Relaxed structures from a DFT study of O on C's site at the C core of the Frank partial of vacancy type in SiC (P63mc)

They can include metastable forms and reference structures, such as a clean host or a free molecule. Learned potentials proposed many of the starting structures, and made any amorphous part.

The defect in the dipole's cell (C359OSi360, charge -2), relaxed in r2SCAN:
720
Lattice="15.9459 -19.0004 0.0069 16.0182 19.0004 0.1043 0 0 12.3107" pbc="T T T"
C 15.936 -9.075 0.033
Si 19.472 -8.431 0.05
C 10.73 -3.761 0.033
C 21.251 -8.99 0.052
C 14.196 -6.491 0.051
C 19.48 -6.543 0.071
Si 15.979 -5.927 0.068
Si 21.234 -5.863 0.074
C 16.031 -4.059 0.101
C 21.252 -3.996 0.093
Si 17.791 -3.436 0.107
Si 12.552 -3.33 0.088
C 17.876 -1.563 0.144
C 12.744 -1.512 0.127
Si 21.356 -0.912 0.147
C 14.29 3.409 0.146
C 19.49 3.423 0.149
Si 10.759 3.787 0.114
Si 21.245 3.991 0.143
Si 16.025 4.054 0.142
C 10.705 5.636 0.095
Si 7.12 5.756 0.059
C 16.01 5.93 0.116
C 21.274 5.852 0.106
Si 12.463 6.384 0.105
Si 17.768 6.572 0.112
C 7.126 7.667 0.058
C 12.472 8.262 0.088
C 17.769 8.465 0.091
Si 10.66 8.683 0.079
Si 15.992 9.08 0.089
Si 11.013 -0.885 0.222
Si 16.129 -0.937 0.15
C 11.13 0.922 0.203
C 16.121 0.93 0.181
Si 9.376 1.188 0.179
Si 14.376 1.545 0.191
Si 19.533 1.552 0.214
C 21.272 0.917 0.298
C 25.257 0.461 1.347
C 4.541 -0.345 1.391
Si 0.799 0.322 1.441
Si 6.612 0.312 1.357
C 16.784 -16.753 1.482
C 18.62 -14.198 1.528
C 13.233 -14.039 1.507
Si 15.034 -13.49 1.52
C 15.042 -11.572 1.547
C 9.73 -11.102 1.524
Si 13.287 -10.824 1.541
C 7.944 -8.39 1.511
Si 11.514 -8.151 1.545
C 6.168 -5.667 1.493
Si 7.974 -5.191 1.491
C 8.022 -3.284 1.459
C 2.639 -2.895 1.463
Si 4.488 -2.272 1.451
Si 24.228 -1.103 1.539
C 30.892 -0.306 1.548
Si 27.185 0.53 1.484
C 6.346 2.343 1.492
Si 2.675 2.874 1.485
Si 20.412 -13.515 1.552
C 20.401 -11.581 1.575
Si 18.609 -10.995 1.565
C 18.598 -9.094 1.582
C 13.267 -8.936 1.558
C 23.925 -8.743 1.599
Si 16.829 -8.455 1.579
Si 22.118 -8.303 1.595
C 16.844 -6.567 1.603
C 22.118 -6.434 1.609
C 11.52 -6.279 1.563
Si 18.608 -5.934 1.613
Si 13.333 -5.828 1.593
Si 23.865 -5.71 1.6
C 18.646 -4.062 1.639
C 13.393 -3.983 1.634
C 23.843 -3.889 1.597
Si 15.173 -3.414 1.645
Si 20.394 -3.402 1.64
Si 9.893 -3.056 1.598
Si 25.497 -2.976 1.593
C 29.11 -2.933 1.571
O 8.597 0.856 1.555
C 27.364 2.52 1.568
Si 29.188 3.025 1.583
Si 8.062 3.297 1.614
Si 23.875 3.801 1.578
C 8.038 5.23 1.601
C 23.931 5.646 1.591
Si 25.753 6.003 1.606
Si 9.776 6.097 1.633
Si 20.413 6.511 1.643
C 9.798 7.987 1.619
Si 7.982 8.375 1.601
C 15.123 8.422 1.63
C 20.418 8.393 1.625
Si 23.994 8.726 1.615
Si 13.328 8.94 1.627
Si 18.656 9.081 1.627
C 13.32 10.842 1.607
C 18.644 10.979 1.611
Si 11.511 11.298 1.6
Si 22.206 11.428 1.612
Si 16.861 11.637 1.607
C 11.497 13.215 1.589
C 16.845 13.559 1.589
Si 13.219 14.089 1.583
Si 18.648 14.186 1.588
Si 14.976 16.756 1.563
C 15.276 -1.552 1.687
C 20.49 -1.542 1.68
C 10.208 -1.357 1.705
Si 13.529 -0.928 1.707
Si 18.727 -0.936 1.687
C 13.544 0.922 1.738
C 18.691 0.929 1.743
Si 16.948 1.56 1.72
C 11.661 3.319 1.683
C 16.893 3.438 1.684
C 22.09 3.36 1.687
Si 13.391 3.98 1.681
Si 18.636 4.056 1.683
C 13.368 5.839 1.65
C 18.639 5.932 1.654
Si 15.119 6.533 1.651
Si 11.781 1.49 1.776
Si 22.163 1.515 1.876
Si 24.476 1.275 2.832
C 7.134 -0.476 2.948
Si 3.584 0.296 2.937
C 14.04 -16.693 3.013
Si 15.877 -16.101 3.024
Si 8.843 -7.846 3.05
C 8.828 -5.957 3.037
Si 5.32 -4.926 3.024
C 5.356 -2.997 3.001
Si 7.203 -2.423 2.979
C 1.714 -0.325 2.974
C 28.057 -0.27 3.045
C 3.586 2.238 3.018
Si 5.409 2.915 3.04
C 15.914 -14.174 3.055
Si 17.717 -13.558 3.07
Si 12.382 -13.299 3.05
C 17.718 -11.636 3.097
C 12.383 -11.388 3.076
Si 15.944 -10.97 3.091
Si 21.267 -10.885 3.122
Si 10.636 -10.57 3.066
C 15.936 -9.075 3.111
C 21.253 -8.993 3.129
C 10.6 -8.684 3.078
Si 14.177 -8.366 3.104
Si 19.474 -8.433 3.127
Si 24.799 -8.04 3.139
C 14.196 -6.491 3.129
C 19.481 -6.544 3.148
C 24.8 -6.167 3.137
Si 15.978 -5.927 3.145
Si 10.662 -5.591 3.114
Si 26.522 -5.268 3.134
Si 22.99 -3.315 3.135
C 26.493 -3.338 3.129
Si 28.159 -2.334 3.104
C 23.155 -1.418 3.11
Si 29.962 0.354 3.082
C 24.696 3.093 3.095
Si 26.543 3.324 3.116
C 5.382 4.884 3.087
C 26.6 5.245 3.141
Si 7.125 5.739 3.136
Si 23.073 6.331 3.142
C 7.128 7.657 3.137
C 10.664 10.564 3.14
C 15.975 10.981 3.148
Si 14.175 11.552 3.142
Si 19.542 11.594 3.147
C 14.147 13.494 3.125
C 19.531 13.51 3.131
Si 15.931 14.189 3.123
C 15.902 16.117 3.105
Si 17.733 16.753 3.098
Si 21.235 -5.864 3.151
C 16.029 -4.058 3.178
C 21.253 -3.997 3.17
C 10.715 -3.762 3.178
Si 17.789 -3.435 3.183
Si 12.535 -3.331 3.182
C 17.871 -1.562 3.221
Si 10.941 -0.9 3.235
Si 16.123 -0.936 3.228
Si 21.357 -0.912 3.224
C 8.937 2.836 3.201
C 14.286 3.405 3.22
C 19.491 3.423 3.226
Si 10.681 3.706 3.21
Si 21.245 3.991 3.221
Si 16.021 4.052 3.217
C 10.676 5.591 3.178
C 16.007 5.928 3.193
C 21.275 5.852 3.184
Si 12.443 6.362 3.184
Si 17.766 6.571 3.189
C 12.465 8.249 3.166
C 23.076 8.203 3.152
C 17.768 8.464 3.168
Si 10.658 8.678 3.157
Si 21.322 8.961 3.16
Si 15.99 9.077 3.166
C 21.305 10.849 3.15
C 12.697 -1.512 3.27
Si 8.9 0.816 3.267
C 10.863 0.887 3.274
C 16.112 0.931 3.256
Si 14.362 1.541 3.26
Si 19.534 1.552 3.291
C 21.273 0.918 3.375
Si 6.238 0.205 4.406
C 25.258 0.461 4.425
C 7.997 -3.322 4.528
C 2.617 -2.908 4.541
Si 4.448 -2.309 4.524
C 4.415 -0.366 4.504
Si 0.789 0.321 4.519
C 16.779 -16.754 4.561
C 18.617 -14.199 4.606
C 13.233 -14.04 4.585
Si 15.033 -13.491 4.598
Si 20.409 -13.514 4.63
C 15.043 -11.573 4.625
C 9.73 -11.102 4.602
Si 18.609 -10.995 4.642
Si 13.287 -10.826 4.619
C 13.268 -8.938 4.636
C 7.944 -8.39 4.589
Si 11.516 -8.156 4.626
C 11.526 -6.287 4.649
C 6.163 -5.675 4.569
Si 7.97 -5.215 4.558
C 29.108 -2.934 4.648
Si 24.228 -1.103 4.616
C 30.888 -0.308 4.626
Si 27.185 0.53 4.561
C 6.309 2.284 4.59
C 27.364 2.519 4.645
Si 2.668 2.873 4.561
Si 14.972 16.754 4.64
C 20.4 -11.581 4.654
C 18.598 -9.094 4.66
C 23.925 -8.745 4.676
Si 16.829 -8.456 4.656
Si 22.119 -8.305 4.673
C 16.845 -6.567 4.68
C 22.119 -6.435 4.686
Si 18.608 -5.935 4.689
Si 13.338 -5.833 4.671
Si 23.866 -5.71 4.677
C 18.647 -4.062 4.715
C 13.401 -3.988 4.715
C 23.844 -3.889 4.674
Si 15.177 -3.415 4.723
Si 20.395 -3.402 4.716
Si 9.821 -3.023 4.693
Si 25.498 -2.976 4.67
Si 29.188 3.024 4.66
Si 8.024 3.281 4.698
C 11.656 3.3 4.747
Si 23.875 3.801 4.655
Si 13.385 3.972 4.749
C 8.022 5.218 4.694
C 23.931 5.646 4.669
C 13.362 5.831 4.726
C 18.639 5.932 4.731
Si 25.753 6.003 4.684
Si 9.768 6.086 4.709
Si 15.116 6.529 4.726
Si 20.413 6.511 4.72
C 9.796 7.979 4.697
Si 7.981 8.372 4.677
C 15.121 8.419 4.708
C 20.417 8.392 4.702
Si 23.994 8.725 4.693
Si 13.326 8.936 4.702
Si 18.655 9.079 4.703
C 13.319 10.839 4.683
C 18.642 10.976 4.688
Si 11.511 11.297 4.677
Si 22.203 11.422 4.688
Si 16.858 11.633 4.684
C 11.496 13.214 4.667
C 16.838 13.553 4.667
Si 13.218 14.087 4.66
Si 18.638 14.174 4.664
C 15.279 -1.551 4.769
C 20.491 -1.542 4.756
Si 13.538 -0.92 4.784
Si 18.728 -0.936 4.763
C 13.506 0.924 4.787
C 18.69 0.93 4.818
Si 11.72 1.469 4.795
Si 16.947 1.561 4.79
C 16.893 3.439 4.758
C 22.091 3.36 4.764
Si 18.636 4.056 4.759
C 9.944 -1.203 4.869
Si 22.165 1.516 4.952
C 8.752 -0.112 5.147
C 7.264 -0.568 5.759
Si 24.476 1.275 5.909
Si 7.176 -2.511 6.016
Si 3.534 0.299 6.042
C 14.038 -16.693 6.092
Si 15.875 -16.101 6.104
C 15.913 -14.174 6.133
Si 17.715 -13.558 6.147
Si 12.382 -13.3 6.128
Si 10.636 -10.572 6.145
Si 8.847 -7.847 6.127
C 8.834 -5.954 6.112
Si 5.313 -4.946 6.1
C 5.337 -3.013 6.074
C 1.693 -0.327 6.064
C 28.056 -0.271 6.124
C 3.57 2.238 6.104
Si 5.394 2.911 6.121
C 17.717 -11.636 6.175
C 12.383 -11.388 6.153
Si 15.943 -10.971 6.169
Si 21.264 -10.882 6.199
C 15.937 -9.076 6.188
C 21.252 -8.991 6.207
C 10.599 -8.687 6.157
Si 14.179 -8.368 6.182
Si 19.473 -8.432 6.204
Si 24.799 -8.04 6.215
C 14.2 -6.493 6.207
C 19.482 -6.544 6.225
C 24.801 -6.167 6.215
Si 15.981 -5.928 6.222
Si 21.235 -5.864 6.228
Si 10.664 -5.575 6.181
Si 26.522 -5.268 6.212
C 21.254 -3.997 6.246
C 10.715 -3.72 6.233
Si 22.991 -3.315 6.212
C 26.492 -3.338 6.207
Si 28.158 -2.334 6.182
C 23.156 -1.418 6.186
Si 29.96 0.354 6.162
C 24.696 3.092 6.173
Si 26.543 3.324 6.194
C 5.375 4.881 6.167
C 26.6 5.244 6.218
Si 7.115 5.747 6.214
Si 23.073 6.331 6.22
C 7.124 7.661 6.215
C 23.076 8.203 6.23
C 12.467 8.251 6.244
C 17.768 8.464 6.246
Si 10.658 8.678 6.232
Si 21.321 8.96 6.238
Si 15.99 9.077 6.243
C 10.664 10.564 6.217
C 21.304 10.847 6.229
C 15.974 10.98 6.226
Si 14.175 11.551 6.219
Si 19.539 11.589 6.225
C 14.146 13.493 6.203
C 19.525 13.504 6.208
Si 15.929 14.187 6.202
C 15.897 16.114 6.185
Si 17.724 16.749 6.181
C 16.035 -4.06 6.254
Si 17.793 -3.435 6.26
Si 12.548 -3.337 6.255
C 17.876 -1.562 6.297
C 12.689 -1.513 6.33
Si 16.13 -0.934 6.301
Si 21.359 -0.912 6.3
C 16.106 0.932 6.321
Si 14.353 1.546 6.317
C 8.979 2.858 6.266
C 14.285 3.408 6.291
C 19.492 3.423 6.302
Si 10.722 3.729 6.28
Si 21.246 3.991 6.297
Si 16.022 4.053 6.29
C 10.686 5.598 6.255
C 16.007 5.929 6.268
C 21.275 5.852 6.261
Si 12.451 6.367 6.26
Si 17.766 6.571 6.265
Si 10.967 -0.874 6.362
C 11.032 0.916 6.414
Si 19.536 1.552 6.365
C 21.274 0.918 6.451
Si 9.212 1.009 6.522
Si 6.37 0.22 7.409
C 4.489 -0.357 7.536
C 25.256 0.462 7.503
C 16.777 -16.753 7.642
C 6.166 -5.675 7.646
Si 7.975 -5.221 7.636
C 8.002 -3.322 7.593
C 2.625 -2.902 7.618
Si 4.46 -2.305 7.6
Si 0.783 0.322 7.606
Si 27.184 0.53 7.64
C 6.345 2.291 7.65
Si 2.663 2.877 7.645
C 18.614 -14.197 7.686
C 13.232 -14.04 7.663
Si 15.033 -13.49 7.676
Si 20.404 -13.513 7.708
C 15.042 -11.572 7.703
C 20.398 -11.58 7.731
C 9.729 -11.104 7.679
Si 18.607 -10.994 7.72
Si 13.286 -10.825 7.696
C 18.598 -9.093 7.737
C 13.267 -8.936 7.713
Si 16.83 -8.456 7.733
C 7.945 -8.388 7.666
Si 11.514 -8.15 7.7
C 11.524 -6.274 7.718
Si 13.341 -5.833 7.747
Si 25.497 -2.976 7.748
C 29.108 -2.934 7.727
Si 24.228 -1.103 7.694
C 30.885 -0.307 7.709
C 27.363 2.519 7.723
Si 29.187 3.024 7.739
Si 23.875 3.8 7.733
C 23.931 5.645 7.747
C 11.496 13.215 7.744
C 16.841 13.556 7.744
Si 13.218 14.088 7.738
Si 18.641 14.176 7.742
Si 14.972 16.754 7.721
C 23.925 -8.74 7.753
Si 22.118 -8.302 7.75
C 16.847 -6.568 7.757
C 22.118 -6.433 7.764
Si 18.609 -5.934 7.767
Si 23.866 -5.709 7.755
C 18.65 -4.062 7.792
C 13.405 -3.987 7.788
C 23.844 -3.888 7.752
Si 15.184 -3.418 7.798
Si 20.397 -3.402 7.793
Si 9.825 -3.011 7.769
C 15.284 -1.553 7.839
C 20.495 -1.542 7.832
Si 18.735 -0.936 7.837
Si 8.037 3.307 7.773
C 11.681 3.324 7.83
C 16.895 3.44 7.832
C 22.089 3.36 7.842
Si 13.408 3.988 7.827
Si 18.638 4.056 7.835
C 8.026 5.226 7.764
C 13.372 5.842 7.804
C 18.64 5.933 7.808
Si 25.753 6.001 7.762
Si 9.774 6.094 7.785
Si 15.123 6.535 7.804
Si 20.413 6.511 7.798
C 9.796 7.984 7.773
Si 7.98 8.379 7.752
C 15.124 8.423 7.786
C 20.418 8.392 7.781
Si 23.994 8.726 7.77
Si 13.328 8.939 7.779
Si 18.655 9.08 7.782
C 13.32 10.841 7.761
C 18.642 10.976 7.767
Si 11.511 11.298 7.754
Si 22.203 11.42 7.766
Si 16.859 11.634 7.761
C 9.956 -1.18 7.944
Si 13.55 -0.916 7.857
C 13.57 0.928 7.88
C 18.693 0.93 7.889
Si 11.827 1.506 7.916
Si 16.951 1.563 7.86
Si 22.163 1.515 8.031
C 8.769 -0.076 8.201
C 7.291 -0.561 8.802
Si 24.475 1.275 8.988
C 5.351 -3.002 9.148
Si 7.192 -2.508 9.089
C 1.722 -0.323 9.133
Si 3.584 0.305 9.108
C 14.038 -16.693 9.171
Si 15.874 -16.099 9.184
C 15.912 -14.173 9.212
Si 17.714 -13.556 9.227
Si 12.382 -13.299 9.206
C 12.383 -11.388 9.231
Si 15.943 -10.97 9.247
Si 10.636 -10.572 9.22
C 10.599 -8.687 9.23
Si 8.848 -7.846 9.206
C 8.837 -5.951 9.191
Si 5.319 -4.941 9.179
C 28.056 -0.27 9.203
Si 29.96 0.355 9.242
C 3.589 2.24 9.175
Si 5.413 2.911 9.197
C 5.381 4.883 9.238
C 17.717 -11.635 9.253
Si 21.261 -10.876 9.275
C 15.937 -9.075 9.266
C 21.25 -8.987 9.284
Si 14.179 -8.368 9.259
Si 19.472 -8.43 9.282
Si 24.799 -8.038 9.294
C 14.201 -6.493 9.282
C 19.48 -6.542 9.304
C 24.8 -6.166 9.293
Si 15.983 -5.929 9.299
Si 21.234 -5.863 9.306
Si 10.667 -5.571 9.256
Si 26.522 -5.267 9.29
C 16.038 -4.061 9.329
C 21.253 -3.996 9.325
C 10.719 -3.711 9.299
Si 17.797 -3.436 9.336
Si 12.555 -3.335 9.33
Si 22.99 -3.315 9.291
C 26.492 -3.337 9.285
Si 28.158 -2.333 9.261
C 23.155 -1.418 9.265
C 8.996 2.876 9.328
C 24.695 3.093 9.251
Si 26.542 3.324 9.272
C 26.6 5.245 9.297
C 10.691 5.611 9.332
Si 7.111 5.766 9.283
C 16.014 5.933 9.346
C 21.274 5.852 9.339
Si 23.073 6.331 9.298
Si 12.458 6.375 9.338
Si 17.77 6.573 9.344
C 7.122 7.672 9.286
C 23.076 8.204 9.307
C 12.469 8.256 9.322
C 17.77 8.466 9.324
Si 10.659 8.683 9.31
Si 21.322 8.961 9.316
Si 15.993 9.08 9.321
C 10.664 10.567 9.294
C 21.305 10.849 9.308
C 15.976 10.983 9.304
Si 14.176 11.554 9.297
Si 19.541 11.591 9.303
C 14.148 13.495 9.281
C 19.531 13.509 9.285
Si 15.932 14.19 9.28
C 15.904 16.119 9.263
Si 17.735 16.754 9.26
C 17.886 -1.564 9.37
C 12.706 -1.51 9.396
Si 10.993 -0.864 9.447
Si 16.144 -0.935 9.374
Si 21.357 -0.912 9.379
C 16.138 0.931 9.4
Si 14.404 1.552 9.402
Si 19.531 1.552 9.444
C 14.303 3.414 9.368
C 19.489 3.423 9.381
Si 10.742 3.747 9.359
Si 21.244 3.991 9.376
Si 16.034 4.058 9.369
C 11.06 0.93 9.485
C 21.27 0.917 9.529
Si 9.236 1.029 9.6
Si 6.392 0.236 10.513
C 4.516 -0.35 10.614
C 25.256 0.461 10.581
C 16.784 -16.752 10.717
C 13.232 -14.039 10.741
C 7.946 -8.386 10.744
C 6.17 -5.669 10.724
Si 7.978 -5.214 10.717
C 8.011 -3.313 10.669
C 2.638 -2.896 10.696
Si 4.479 -2.296 10.683
Si 0.802 0.324 10.682
Si 27.184 0.53 10.718
C 6.365 2.309 10.728
Si 2.673 2.875 10.722
C 18.619 -14.198 10.762
Si 15.033 -13.49 10.754
Si 20.409 -13.512 10.785
C 15.042 -11.572 10.78
C 20.4 -11.579 10.806
C 9.73 -11.102 10.757
Si 18.608 -10.994 10.798
Si 13.287 -10.825 10.774
C 18.597 -9.093 10.815
C 13.269 -8.938 10.791
C 23.924 -8.739 10.831
Si 16.829 -8.455 10.812
Si 22.117 -8.301 10.828
Si 11.516 -8.156 10.773
C 16.844 -6.567 10.836
C 22.117 -6.432 10.842
C 11.528 -6.286 10.785
Si 18.608 -5.934 10.846
Si 13.341 -5.833 10.822
Si 23.865 -5.709 10.833
C 23.843 -3.888 10.83
Si 9.835 -3.007 10.847
Si 25.497 -2.975 10.826
C 29.11 -2.932 10.804
Si 24.227 -1.103 10.772
C 30.894 -0.305 10.783
C 27.363 2.52 10.801
Si 29.187 3.025 10.817
Si 8.051 3.36 10.829
Si 23.874 3.8 10.811
C 8.021 5.26 10.825
C 23.931 5.646 10.824
Si 25.753 6.003 10.839
C 9.796 7.994 10.849
Si 7.98 8.38 10.831
Si 23.994 8.727 10.848
C 13.321 10.845 10.838
C 18.644 10.98 10.846
Si 11.512 11.3 10.832
Si 22.205 11.425 10.845
Si 16.861 11.637 10.84
C 11.497 13.216 10.822
C 16.845 13.559 10.822
Si 13.219 14.089 10.817
Si 18.647 14.182 10.822
Si 14.977 16.757 10.799
C 18.647 -4.061 10.872
C 13.409 -3.989 10.859
Si 15.187 -3.418 10.872
Si 20.395 -3.402 10.873
C 15.307 -1.556 10.905
C 20.492 -1.542 10.912
Si 13.579 -0.917 10.924
Si 18.73 -0.937 10.919
C 13.608 0.928 10.943
Si 16.952 1.561 10.95
C 11.703 3.335 10.901
C 16.893 3.439 10.916
C 22.089 3.36 10.919
Si 13.422 3.995 10.905
Si 18.637 4.056 10.916
C 13.379 5.849 10.881
C 18.64 5.933 10.887
Si 9.778 6.11 10.861
Si 15.128 6.539 10.882
Si 20.413 6.511 10.876
C 15.126 8.426 10.863
C 20.418 8.393 10.859
Si 13.331 8.944 10.857
Si 18.656 9.082 10.86
C 9.982 -1.173 11.005
C 18.693 0.929 10.975
Si 11.882 1.517 10.978
Si 22.161 1.515 11.108
C 8.803 -0.063 11.26
C 7.348 -0.537 11.896
Si 24.475 1.275 12.066
C 14.04 -16.692 12.247
C 5.37 -2.988 12.229
Si 7.224 -2.487 12.183
C 1.731 -0.321 12.209
Si 3.615 0.303 12.204
C 3.594 2.242 12.249
Si 15.878 -16.1 12.259
C 15.914 -14.173 12.289
Si 17.717 -13.557 12.304
Si 12.382 -13.299 12.283
C 17.718 -11.635 12.33
C 12.383 -11.387 12.309
Si 15.944 -10.97 12.324
Si 10.636 -10.569 12.299
C 10.6 -8.682 12.309
Si 14.177 -8.366 12.337
Si 8.844 -7.842 12.286
C 8.83 -5.948 12.273
Si 10.668 -5.59 12.32
Si 5.326 -4.927 12.259
Si 28.159 -2.333 12.338
C 23.154 -1.418 12.343
C 28.058 -0.27 12.279
Si 29.964 0.355 12.317
Si 5.414 2.917 12.279
C 9.038 2.981 12.346
C 24.695 3.093 12.329
Si 26.542 3.324 12.349
C 5.384 4.888 12.313
C 15.908 16.12 12.34
Si 17.742 16.758 12.338
Si 21.264 -10.88 12.354
Si 24.799 -8.039 12.372
C 24.8 -6.166 12.371
Si 26.522 -5.268 12.368
Si 22.99 -3.315 12.369
C 26.493 -3.337 12.362
C 26.6 5.245 12.374
Si 23.073 6.331 12.375
C 23.076 8.204 12.384
Si 21.322 8.963 12.394
C 10.664 10.567 12.373
C 21.307 10.851 12.385
C 15.976 10.984 12.382
Si 14.176 11.554 12.376
Si 19.544 11.596 12.381
C 14.149 13.496 12.358
C 19.536 13.515 12.364
Si 15.934 14.192 12.358
